First-principles data

We ran r2SCAN ΔSCF on N(As)-Si(Ga) in zinc-blende gallium arsenide [F-43m, cubic] (charge -1, atom: Ga with 1 N at 1.96 Å and 3 As at 2.44 to 2.54 Å, 2.0 Å from the defect) (remark: such values missed their lab check, which had only other elements; one k-point can split like atoms by about 0.3 eV) and found that its Ga 2p BE shift vs. pristine crystal is -0.10 eV, its Ga 2p initial-state CLS vs. defect-free bulk is -0.24 eV and its ΔE_B(Ga 2p) due to final-state effects (vs. the pristine host) is 0.14 eV. We ran rev-vdW-DF2 on the band of the antisymmetric Ge-H stretch of GeH3 bonded to Ge (2 modes per cell) at the reacting site after the step GeH4(g) + Cl* → GeH3* + HCl(g) (at a surface Ge atom next to Si) on Si(001)(2×1)-Cl (cell area 2.4 nm²) (remark: the product may have lower forms) and found that its ω_harm (intensity-weighted mean) is 2114 cm⁻¹. We ran r2SCAN+rVV10//rev-vdW-DF2 on cyclo[CH2CH2CH2CH2CH2CH2CHCH] adsorbed on Ir(211) (remark: the same calculation in rev-vdW-DF2 missed its lab check) and found that its adsorption energy, with more negative values meaning stronger binding is -2.81 eV and its reaction energy of formation from gaseous CH₄ and gaseous H₂ is 4.92 eV. We ran ωB97M-V/SMD//B3LYP-D4 with 12 explicit outer waters and a learned potential's vibrations on the aqueous conversion of [In(C6H4NO2)(H2O)4]²⁺ (octahedral, singlet, ligand bound by 1 carboxyl O and 1 ring N) to [In(C6H4NO2)(H2O)5]²⁺ (capped octahedral, singlet, ligand bound by 1 carboxyl O and 1 ring N) (balanced by liquid water; ligand, in any protonation state: picolinate) (remark: not checked against measurements; unsure by about 10 kJ/mol) and found that its standard free energy change ΔG° at 25 °C is 16.0 kJ mol⁻¹. We ran ωB97M-V//ωB97X-D3(BJ) on the unimolecular dissociation pathway GeH₂(GeH₃)⁻ → GeH₃⁻ + GeH₂ in vacuum (remark: not checked against measurements) and found that its 0 K dissociation energy is 2.26 eV. We ran scalar-relativistic LDA on the Si + As system (two neutral atoms in free space) (lowest-energy state found, zero impact parameter, as a function of c.m. collision energy) (remark: not checked against measurements) and found that its minimum approach distance at an energy of 1000 eV is 0.4857 Å and its minimum approach distance at an energy of 3000 eV is 0.3211 Å. When In–P bond cleavage in InCl₂(H₂O)-PH₂ (a cluster model of InP) by HF in aqueous solution (3 extra explicit H2O, [etchant] = 1 M, incoming ligand coordinates to the metal first) is calculated with PBE0-D3(BJ)/SMD//B3LYP-D4 (remark: this method missed its lab check; the change with temperature is unreliable; the metal has fewer neighbors than in many solids, so may react far more easily than its film; the metal may hold too few waters; ωB97M-V's barriers on metals are below measured ones), the log10 of the reaction rate per bond in 1/s from the Eyring equation at 80 °C with 1 M etchant is 3.4. When Ag at the coincidence heterointerface formed by Ta-terminated trigonal Ta₂N(0001) and Cu(111) (1 solute per 0.72 nm², 13:9 surface unit cell match, twist angle 13.9°, Ta₂N strain -1.2% and -1.2%) is calculated with RPBE (remark: not checked against measurements; an idealized interface, with no sites tried inside the Ta2N), the segregation energy at the preferred site with respect to the substitutional position in bulk Cu (negative = exothermic) is -0.21 eV. We ran rev-vdW-DF2 on AlCl adsorbed on Al/Sc-terminated Al₃Sc(111) (surface cell area 1.16 nm²) (remark: not checked against measurements; lies above a mixture of thinner and denser layers in rev-vdW-DF2) and found that its average adsorption energy per adsorbate at a coverage of 8.6 nm⁻² (negative if bound) is -1.97 eV. When the etch step (*O)3Ti(OH) + HF(g) → (*O)3TiF + H2O(g) (HF replacing OH; Ti in place of the reacting Si atom) on (101) surface of α-cristobalite SiO₂ with a single-silanol density of 4.9 nm⁻² (1.63 nm² surface cell) is calculated with RPBE//r2SCAN+rVV10 (remark: r2SCAN+rVV10 missed its lab check on barriers; a higher saddle may lie on the way; the saddle covers only a later part of the step; the saddle covers only part of the step), the reverse activation energy relative to the adsorbed products is 0.33 eV. We ran LAK on r2SCAN geometries on an O atom (bonded to 4 In; 3.90 Å from the defect) at interstitial H (charge +1; as a hydroxyl; nearest metals In at 2.5 Å, In at 2.6 Å, In at 2.8 Å, In at 2.9 Å and In at 2.9 Å) in amorphous In-Ga-Zn oxide (In:Ga:Zn = 10:1:1) (remark: such values missed their lab check; a learned potential made the glass; the structure isn't a minimum in HSE06; includes a lasting rearrangement of the glass) and found that its electric quadrupole coupling constant C_Q of the O-17 nucleus is 1.53 MHz. We ran TASK on r2SCAN+rVV10 geometries on the Rh(001)/P4mm-KNbO₃(001)/Rh(001) junction in short circuit (17 cation planes thick, ending in NbO2, fcc Rh strained to fit the film, abrupt single-domain model) (remark: not checked against measurements; sensitive to the k-mesh; carriers spilled into the film in r2SCAN+rVV10, so barriers and fields reflect a pinned band edge, not the interface) and found that its out-of-plane internal field E_int in the film (positive if parallel to the polarization) is -2.4 MV/cm. We ran PBEsol on r2SCAN+rVV10 geometries on tetragonal BaTiO₃ with Sr replacing Ba at the 180° domain wall on (100) (a, b lattice-matched to SrTiO₃, defect charge 0 e, position (0, 0, 0) in fractions of the non-polar parent unit cell, 1 defect/65 Å² of domain wall) (remark: not checked against measurements) and found that its binding energy of the defect to the domain wall, positive for attraction is 0.000 eV and its magnitude of ΔE between the domains on either side of the wall is 0.000 eV. When the reaction RuF5* + Zn* → RuF4* + ZnF* on Ru(0001) is calculated with RPBE//rev-vdW-DF2 (remark: the saddle is only one stage's, and another may be higher; DFT didn't follow the whole path), the E_act vs. separately adsorbed reactants is 0.03 eV. When polar Pca2₁ ZrO₂ containing Mg on 3.12% of cation sites together with compensating O-site vacancies on 1.56% of O sites (fully relaxed, one Zr₃₁MgO₆₃ SQS, uniform switching through the tetragonal P4_2/nmc structure) is calculated with DFT-LDA (remark: not checked against measurements), the switching barrier E_b is 26.3 meV per formula unit, the ΔE(reversed − initial), same dopant site occupancy is 7.4 meV per formula unit and the P_sp (half the switching charge along c) is 51.7 μC/cm². We ran TASK on r2SCAN geometries on crystalline Si₃Ge (P-4m2) with 3.8×10²⁰ cm⁻³ of Al impurities at 3.12% Ge-site occupancy (ordered alloy phase, periodic dopants in the neutral charge state, undoped r2SCAN lattice vectors, spin-orbit effects omitted) (remark: not checked against measurements) and found that its rigid-band E_V − E_F of the undoped host at the same hole density is 0.209 eV and its rigid-band density of states at the Fermi level of the undoped host at the same hole concentration is 3e+21 per eV per cm³.